DFT results

1. diamond cubic Si [Fd$\bar{3}$m], C-H pair (C$_{\mathrm{Si}}$–H$_{\mathrm{i}}$), charge 0, spin 1/2, about C3v symmetry, nucleus: Si with 4 Si at 2.35 to 2.37 Å, 3.86 Å from the atom with the most spin, mean of 6 alike: DD-PBE0 on HSE06 geometries (remark: the isotropic part lacks core polarization) isotropic ²⁹Si hyperfine coupling a -7.29 MHz, axial ²⁹Si hyperfine coupling b (A∥ = a + 2b) -0.62 MHz